## Li2SrPbO4 in I-42m
rev-vdW-DF2 results
theoretical density: 5.81 g/cm³
decomposition energy ΔEd (compound minus competing phases): 28 meV atom⁻¹

## Cs2Cu2ZrSe4 in C222
r²SCAN+rVV10 results
theoretical density: 5.26 g/cm³
decomposition energy ΔEd (compound minus competing phases): 13 meV atom⁻¹
atomization energy per atom: 4.13 eV/atom

## ScTe5 in Cmcm
r²SCAN+rVV10 results
theoretical density: 5.63 g/cm³
decomposition energy ΔEd (compound minus competing phases): 60 meV atom⁻¹
atomization energy per atom: 3.33 eV/atom
electronic density of states at the Fermi level N(EF): 0.26 per eV per atom

## Ag2Mg2F7 in Fd-3m
r2SCAN results
theoretical density: 4.88 g/cm³
decomposition energy ΔEd (compound minus competing phases): 15 meV atom⁻¹
atomization energy per atom: 4.05 eV/atom
electronic density of states at the Fermi level N(EF): 0.22 per eV per atom

## RaCaMgAs2 in Cmc21
r²SCAN+rVV10 results
theoretical density: 5.06 g/cm³
decomposition energy ΔEd (compound minus competing phases): -39 meV atom⁻¹
atomization energy per atom: 3.62 eV/atom

## YSc3Ni4 in R-3m
r2SCAN results
theoretical density: 5.75 g/cm³
decomposition energy ΔEd (compound minus competing phases): 33 meV atom⁻¹
atomization energy per atom: 4.76 eV/atom
electronic density of states at the Fermi level N(EF): 0.64 per eV per atom

## ScTa2Al4 in I4/mmm
r2SCAN results
theoretical density: 6.92 g/cm³
decomposition energy ΔEd (compound minus competing phases): 25 meV atom⁻¹
atomization energy per atom: 5.29 eV/atom
electronic density of states at the Fermi level N(EF): 0.35 per eV per atom

## Pd12Cu6Te in R-3
r2SCAN results
theoretical density: 10.93 g/cm³
decomposition energy ΔEd (compound minus competing phases): 38 meV atom⁻¹
atomization energy per atom: 4.04 eV/atom
electronic density of states at the Fermi level N(EF): 0.68 per eV per atom

## LiBaAs in P-6m2
r2SCAN results
theoretical density: 4.46 g/cm³
decomposition energy ΔEd (compound minus competing phases): 44 meV atom⁻¹
atomization energy per atom: 3.30 eV/atom

## Sc3AsTe3 in P2_1/m
r²SCAN+rVV10 results
theoretical density: 5.28 g/cm³
decomposition energy ΔEd (compound minus competing phases): 48 meV atom⁻¹
atomization energy per atom: 4.76 eV/atom
electronic density of states at the Fermi level N(EF): 0.111 per eV per atom

## Ti3N2 in R-3c
r2SCAN results
theoretical density: 5.12 g/cm³
decomposition energy ΔEd (compound minus competing phases): 55 meV atom⁻¹
atomization energy per atom: 6.35 eV/atom
electronic density of states at the Fermi level N(EF): 0.39 per eV per atom

## Sc2BiSe in R-3m
r2SCAN results
theoretical density: 6.66 g/cm³
decomposition energy ΔEd (compound minus competing phases): 53 meV atom⁻¹
atomization energy per atom: 4.51 eV/atom
electronic density of states at the Fermi level N(EF): 0.52 per eV per atom